{"compound": "OCCHCO on Rh(100)", "method": "rev-vdW-DF2", "shortest C–Rh bond length between adsorbate and surface [Å]": 1.98, "shortest O–Rh bond length between adsorbate and surface [Å]": 2.17, "maximum O–C bond distance in the adsorbate [Å]": 1.34, "d_max(C-C) within the adsorbate [Å]": 1.48, "length of the C–H bond in the adsorbed state [Å]": 1.10}